r²SCAN+rVV10 gives a surface Si atom (bonded to 5 Si; 2.3 Å below the adsorbate-free surface's top heavy atom) beside reacted AlMe3 (split into C2H6Al (on Si) and CH3 (on Si)) on bare silicon (111) in the adatom and rest-atom (2×2) reconstruction (θ = 0.65 nm⁻²) (remark: the real surface's full reconstruction is left out; other products may be lower) a minimum bond distance r_min(Si–Si) of 2.28 angstrom and a maximum Si–Si bond length of 2.47 angstrom.